## Mg2TiSnAs4 (I-42m), (114) surface
r2SCAN+rVV10 results
remark: may be polar
E_surf: 0.8 J m-2